Calculated properties

We ran r²SCAN on ScZr5Zn4 in P4/mmm and found that its interband ε2 (3 eV) is 14 and its interband ε2 (5 eV) is 7.4.